First-principles data

Crystal; Space group; Case; Functional; Remark; Result
Be1 S3 Zn2; P3m1; 1 GPa; GGA-PBEsol; -; volume 17 Å3/atom
Fe1 O6 Sr2 Y1; Fm-3m; -; vdW-DF2; not the ground state; minimum optical phonon frequency ω_min at the Γ point (imaginary modes negative) -139.0 cm-1
C1 Ge1 V2; P63/mmc; 9 GPa; HSE; -; volume 11 Å3/atom
F6 Sr1 V1; R-3m; biaxially strained by +2% in the (11-20) plane, cell otherwise fixed; SevenNet-l3i5+D3(BJ) (machine-learned potential); without LO-TO splitting; maximum zone-center phonon frequency (no LO-TO splitting) 565 cm-1
Ag1 Cu2 Pt1; P2/m; -; r²SCAN; -; average Pt-site bond length (12 nearest neighbors) 2.710 Å
Pb2 S1 Se3 Sn2; Pmm2; +1.5% strain along the [010] axis, no transverse cell relaxation; BEEF-vdW; -; minimum optical phonon frequency ω_min at the Γ point (imaginary modes negative) -99.14 cm-1
O1 Ti4; Pm-3m; -; GGA-PBEsol; -; volume 14 Å3/atom
Co1 Cu2 Sn2; P3m1; 16 GPa; HSE; without LO-TO splitting; maximum zone-center phonon frequency (no LO-TO splitting) 279 cm-1
K4H3F; I4/mmm; at 1.5 GPa; r²SCAN; -; "lattice constant a 5.410 Å; unit cell dimension c 10.86 Å; theoretical density 1.863 g/cm³; mean distance to the closest neighbouring atom 2.674 Å; distance from hydrogen to the closest atom in its first coordination shell 2.705 Å; first-shell H bond distance (max.) 2.811 Å"
NaAgBr2; R-3m; -; GGA-PBEsol; -; "minimum optical phonon frequency ω_min at the Γ point (imaginary modes negative) 61.99 cm-1; ⟨ε_∞⟩ 4.166; static refractive index n(0) averaged over directions 2.041; birefringence (n_e − n_o) -0.092"
CaMnCr4Se8; F-43m; +1% uniaxial strain along [111]; GGA-PBEsol; without LO-TO splitting; maximum zone-center phonon frequency (no LO-TO splitting) 288 cm-1
Y2CS; P63/mmc; -; GGA-PBEsol; -; "theoretical density 4.955 g/cm³; mean distance to the closest neighbouring atom 2.581 Å; lattice constant a 3.668 Å; unit cell dimension c 12.76 Å; average Y-site bond length (3 nearest neighbors) 2.503 Å"